Computed values

When the reaction O-H* + MoO2Cl2 → O-MoO2Cl* + HCl at a full inhibitor layer of 3-hexyne (bound by hexyne + H* → C6H11*; 2.8 per nm²) on native cobalt oxide, modelled as wurtzite CoO(0001) with 5.7 bridging OH/nm² (slab cell with a surface area of 1.40 nm²) is calculated with HSE06-D3(BJ)//r2SCAN+rVV10 (remark: not checked against measurements; a higher saddle may lie on the way; an unconfirmed saddle), the transition-state energy relative to the separated reactants is 0.65 eV, the activation energy from the adsorbed state is 1.05 eV and the ΔE_TS, inhibited minus uninhibited surface, each at its best site is 2.18 eV.
When the reaction Hf(NMe2)4 → C8H23HfN4* + H* (by C-H scission; Hf(NMe2)4 = tetrakis(dimethylamido)hafnium) at a full inhibitor layer of pentanenitrile (bound by BuCN → C5H8N* + ½ H2; 2.7 per nm²), less one molecule per cell, on clean W(110) (slab cell with a surface area of 1.48 nm²) is calculated with r2SCAN+rVV10 (remark: not checked against measurements; an unconfirmed saddle), the transition-state energy relative to the separated reactants is -0.53 eV, the activation energy from the adsorbed state is 0.53 eV and the ΔE_TS, inhibited minus uninhibited surface, each at its best site is 3.09 eV.
When the reaction Ru(tmm)(CO)3 → Ru(tmm)(CO)2* + CO (Ru(tmm)(CO)3 = tricarbonyl(trimethylenemethane)ruthenium) at a full inhibitor layer of (dimethylamino)trimethylsilane (bound by SiMe3(NMe2) + H* → SiC3H9* + C2H7N; 3.4 per nm²) on (2×1)-reconstructed Si(100) with each dimer capped by one OH and one H (OH groups all on the same side of the row) (slab cell with a surface area of 1.18 nm²) is calculated with HSE06-D3(BJ)//r2SCAN+rVV10 (remark: not checked against measurements; a surface atom is drawn up, over an unknown barrier; from a constrained structure, not a true saddle; its electronic state is in doubt; other bonds change too), the transition-state energy relative to the separated reactants is 5.67 eV, the activation energy from the adsorbed state is 6.09 eV and the ΔE_TS, inhibited minus uninhibited surface, each at its best site is 4.52 eV.
We ran ωB97M-V//r2SCAN+rVV10 on the reaction O-H* + HfCpCl3 → O-HfCl3* + CpH (HfCpCl3 = trichloro(cyclopentadienyl)hafnium) at a full inhibitor layer of acetic acid (bound by AcOH + OH* → C2H3O2* + H2O; 6.7 per nm²), less one molecule per cell, on amorphous HfO2 with 6.7 OH per 100 Å² of surface (slab cell with a surface area of 1.19 nm²) (remark: not checked against measurements; a lower path may exist; a surface atom is drawn up, over an unknown barrier; an unconfirmed saddle; one patch of a glass that a learned potential made; the top may be a constrained point on the way into the layer) and found that its transition-state energy relative to the separated reactants is 0.90 eV, its activation energy from the adsorbed state is 2.20 eV and its ΔE_TS, inhibited minus uninhibited surface, each at its best site is 2.03 eV.